Computed values

Within r2SCAN, Ir$_3$NiZr$_2$Si$_4$ (space group P$\bar{4}$m2, #115) is found to have a principal EFG component V$_{zz}$ at the Zr site of 6.57 ×10²¹ V/m², an asymmetry parameter of the electric field gradient at Zr of 0.07, a size of the Zr NMR quadrupolar coupling C$_Q$ of 28.0 MHz, a highest ν$_{NQR}$(Zr) of 8.38 MHz, a principal EFG component V$_{zz}$ at the Ni site of -2.38 ×10²¹ V/m² and an asymmetry parameter of the electric field gradient at Ni of 0.00.
Mn2RhO6 (space group P-31m) was studied in r²SCAN+U+rVV10, where its principal EFG component V$_{zz}$ at the O site equals -2.84 ×10²¹ V/m², its asymmetry parameter of the electric field gradient at O equals 0.93, its size of the O NMR quadrupolar coupling C$_Q$ equals 1.76 MHz and its highest ν$_{NQR}$(O) equals 0.470 MHz.
La4GeCBi (space group Cmcm) was studied in r2SCAN, where its principal EFG component V$_{zz}$ at the Ge site equals -6.34 ×10²¹ V/m², its asymmetry parameter of the electric field gradient at Ge equals 0.27, its size of the Ge NMR quadrupolar coupling C$_Q$ equals 30.1 MHz, its highest ν$_{NQR}$(Ge) equals 4.98 MHz, its principal EFG component V$_{zz}$ at the C site equals 1.46 ×10²¹ V/m² and its asymmetry parameter of the electric field gradient at C equals 0.09.
Rb3NaCe2Se6 (space group C2/m) was studied in r²SCAN+rVV10, where its principal EFG component V$_{zz}$ at the Na site equals 0.32 ×10²¹ V/m², its asymmetry parameter of the electric field gradient at Na equals 0.35, its size of the Na NMR quadrupolar coupling C$_Q$ equals 0.806 MHz, its highest ν$_{NQR}$(Na) equals 0.412 MHz, its principal EFG component V$_{zz}$ at the Ce site equals 3.83 ×10²¹ V/m² and its asymmetry parameter of the electric field gradient at Ce equals 0.10.